{"compound": "MoSeS", "space_group": "P-6m2", "method": "r²SCAN", "net magnetic moment μ [μ_B/atom]": 0.00}
{"compound": "NaHf2RuBi2", "space_group": "P4/mmm", "method": "r²SCAN", "net magnetic moment μ [μ_B/atom]": 0.00}
{"compound": "strontium monosilicide", "space_group": "P21/c", "method": "r²SCAN", "net magnetic moment μ [μ_B/atom]": 0.00}
{"compound": "Mg3Ga12As14", "space_group": "P3m1", "method": "r²SCAN", "net magnetic moment μ [μ_B/atom]": 0.00}
{"compound": "Na4Mo3Te5", "space_group": "P21/c", "method": "r²SCAN", "net magnetic moment μ [μ_B/atom]": 0.00}
{"compound": "Ba31O30(OH)Br", "space_group": "P1", "method": "r²SCAN", "net magnetic moment μ [μ_B/atom]": 0.00}
{"compound": "vanadium dioxyfluoride", "space_group": "Pcca", "method": "r²SCAN+rVV10", "net magnetic moment μ [μ_B/atom]": 0.00}
{"compound": "Li13InNb14O28", "space_group": "P3", "method": "r²SCAN", "net magnetic moment μ [μ_B/atom]": 0.04}
{"compound": "AgIn15Sn16O56", "space_group": "R-3m", "method": "r²SCAN", "net magnetic moment μ [μ_B/atom]": 0.00}
{"compound": "Ca4Sn3Te7", "space_group": "R-3m", "method": "r²SCAN+rVV10", "net magnetic moment μ [μ_B/atom]": 0.00}
{"compound": "MgCoCrO4", "space_group": "P4122", "method": "r²SCAN", "net magnetic moment μ [μ_B/atom]": 0.14}
{"compound": "GeMoO4", "space_group": "P2/c", "method": "r²SCAN+U", "net magnetic moment μ [μ_B/atom]": 0.00}